Computed values

Calculations on CuPdSi2Y (I-4m2) with DFT (r2SCAN) yield a volume of 16.3 Å^3/atom. Calculations on CsO8S2Sc (P-3m1) with DFT (r2SCAN) yield a volume of 17.1 Å^3/atom. Calculations on LaNiIn3 (Pnma) with DFT (r2SCAN) yield a volume of 23.0 Å^3/atom. With DFT (r2SCAN), we obtain for Cu2TiZn (P4/mmm) a volume of 13.3 Å^3/atom. With DFT (r2SCAN), we obtain for CoCuNi2 (Pmmm) a volume of 10.8 Å^3/atom. With DFT (r2SCAN), we obtain for CaYNi4P4 (P4/mmm) a volume of 14.0 Å^3/atom. Calculations on CaLa5Sb6 (C2/m) with r²SCAN+rVV10 yield a volume of 34.5 Å^3/atom. Calculations on Al13Pt9Sr4 (P-6m2) with DFT (r2SCAN) yield a volume of 18.7 Å^3/atom.